First-principles data

We ran GGA-PBEsol on LiAu3Er4 (No. 123) (remark: not the ground state) and found that its density of states within about 0.2 eV of the Fermi level is 4.064 states/eV per atom, its spin polarisation near the Fermi level is -83.97 % and its largest spin moment on one atom is 2.484 μB.
We ran HSEsol on CaRhNiSi2 (I-4m2) (+1.2% uniaxial strain along [110]) and found that its density of states within about 0.2 eV of the Fermi level is 0.426 states/eV per atom, its energy relative to the unstrained cell is 0.853 meV/atom and its uniaxial stress, positive in tension is 1.524 GPa.
We ran GGA-PBEsol on HfTiCN (No. 99) and found that its density of states within about 0.2 eV of the Fermi level is 0.253 states/eV per atom, its shear modulus (Hill average) is 198.8 GPa, its Young's modulus (Hill average) is 477.2 GPa, its elastic constant C11 is 527.5 GPa, its elastic constant C12 is 169.7 GPa and its elastic constant C13 is 106.2 GPa.
When AlZn2Ba (No. 166) is calculated with GGA-PBEsol, the density of states within about 0.2 eV of the Fermi level is 0.649 states/eV per atom, the mean Fermi velocity is 4.966 10⁵ m/s, the shear modulus (Hill average) is 21.86 GPa, the Young's modulus (Hill average) is 56.35 GPa, the elastic constant C11 is 91.70 GPa and the elastic constant C12 is 33.83 GPa.
We ran DFT-LDA on LuCaSe2 (No. 166) and found that its density of states within about 0.2 eV of the Fermi level is 0.355 states/eV per atom and its mean Fermi velocity is 6.485 10⁵ m/s.
We ran r2SCAN+SOC on WTa2Si2 (No. 127) and found that its density of states within about 0.2 eV of the Fermi level is 0.481 states/eV per atom.
When AgPd5 (No. 123) is calculated with SCAN, the density of states within about 0.2 eV of the Fermi level is 1.529 states/eV per atom.
We ran HISS on IrO2 (No. 136) (+1% uniaxial strain along [100]) and found that its density of states within about 0.2 eV of the Fermi level is 0.359 states/eV per atom, its energy relative to the unstrained cell is 0.444 meV/atom and its uniaxial stress, positive in tension is 1.425 GPa.
When GaMo2C (No. 166) (on the lattice of Cr2GaC) is calculated with GGA-PBEsol (remark: doubtful: it relaxed to a cell whose proportions differ from the given one's by over 8%), the density of states within about 0.2 eV of the Fermi level is 0.793 states/eV per atom and the mean Fermi velocity is 3.789 10⁵ m/s.
When Sc3NiCu2 (Cmmm) (-1.5% biaxial strain in the (001) plane) is calculated with DFT-LDA, the density of states within about 0.2 eV of the Fermi level is 0.695 states/eV per atom.
When In5AsSb4 (No. 160) (on the lattice of Ga5AsSb4) is calculated with GGA-PBEsol, the density of states within about 0.2 eV of the Fermi level is 0.032 states/eV per atom.
When Ti3AuN (Pm-3m) is calculated with HISS (remark: doubtful: the cells may be in different spin or electronic states, so their differences needn't come from the stated change), the density of states within about 0.2 eV of the Fermi level is 0.261 states/eV per atom, the spin polarisation near the Fermi level is 24.14 % and the largest spin moment on one atom is 0.474 μB.
We ran r²SCAN on Au2ScHgSi2 (No. 187) (+1.5% biaxial strain in the (0001) plane) and found that its density of states within about 0.2 eV of the Fermi level is 0.301 states/eV per atom and its mean in-plane stress, positive in tension is 2.688 GPa.
When Al4CuPtTi2 (No. 38) is calculated with DFT-LDA, the density of states within about 0.2 eV of the Fermi level is 0.775 states/eV per atom.
When Ti3ZrC4 (P-6m2) is calculated with WC, the density of states within about 0.2 eV of the Fermi level is 0.143 states/eV per atom.
When TaRh2Zn (Fm-3m) is calculated with rMS-RPBEl, the density of states within about 0.2 eV of the Fermi level is 0.718 states/eV per atom and the mean Fermi velocity is 3.036 10⁵ m/s.
We ran vdW-DF3-opt1 on Nb7Ti (No. 123) and found that its density of states within about 0.2 eV of the Fermi level is 1.684 states/eV per atom.
When MoNbZr (No. 74) is calculated with WC, the density of states within about 0.2 eV of the Fermi level is 1.055 states/eV per atom.
We ran HSE on NbSi (No. 198) and found that its density of states within about 0.2 eV of the Fermi level is 0.303 states/eV per atom.
We ran v2-sregTM on AlLi2CaS4 (No. 121) and found that its density of states within about 0.2 eV of the Fermi level is 0.838 states/eV per atom.
We ran SCAN on Ru3Ta5 (No. 65) and found that its density of states within about 0.2 eV of the Fermi level is 0.565 states/eV per atom.
We ran optB88-vdW on Ru2HfP2 (No. 139) and found that its density of states within about 0.2 eV of the Fermi level is 0.355 states/eV per atom.
When Zn2Pt4La (No. 139) (on the lattice of LaNi4Zn2) is calculated with HSE, the density of states within about 0.2 eV of the Fermi level is 0.358 states/eV per atom.
We ran r2SCAN+rVV10+SOC on Ir2PtSi4 (No. 166) (at 3 GPa) and found that its density of states within about 0.2 eV of the Fermi level is 0.295 states/eV per atom.
When Cr2In (I4/mmm) is calculated with r2SCAN+rVV10, the density of states within about 0.2 eV of the Fermi level is 0.767 states/eV per atom and the mean Fermi velocity is 3.377 10⁵ m/s.
When Ag (No. 225) (-1% uniaxial strain along [110]) is calculated with WC, the density of states within about 0.2 eV of the Fermi level is 0.258 states/eV per atom, the mean Fermi velocity is 14.50 10⁵ m/s, the Drude plasma energy (mean over directions) is 9.319 eV, the resistivity times mean free path, ρλ (mean over directions) is 8.364 10⁻¹⁶ Ω m², the energy relative to the unstrained cell is 0.300 meV/atom and the uniaxial stress, positive in tension is -0.963 GPa. In experiments on unstrained Ag (Fm-3m), the plasma energy is 9.2 eV (optical constants).
When Ru2HfB2 (No. 139) (at 8 GPa) is calculated with r2SCAN+SOC, the density of states within about 0.2 eV of the Fermi level is 0.563 states/eV per atom.
When Sn3Ni2 (No. 194) is calculated with GGA-PBEsol, the density of states within about 0.2 eV of the Fermi level is 0.345 states/eV per atom, the shear modulus (Hill average) is 50.03 GPa, the Young's modulus (Hill average) is 130.1 GPa, the elastic constant C11 is 165.2 GPa, the elastic constant C12 is 88.49 GPa and the elastic constant C13 is 71.87 GPa.
We ran TM on Al2Sc6NO (No. 225) and found that its density of states within about 0.2 eV of the Fermi level is 0.551 states/eV per atom.
We ran optB88-vdW on MgPt5 (Cmmm) and found that its density of states within about 0.2 eV of the Fermi level is 0.853 states/eV per atom.
We ran HSE on BaMgAg2Al (I-4m2) and found that its density of states within about 0.2 eV of the Fermi level is 0.447 states/eV per atom.
When In2Se (No. 63) (on the lattice of In2Te) is calculated with BEEF-vdW, the density of states within about 0.2 eV of the Fermi level is 0.190 states/eV per atom.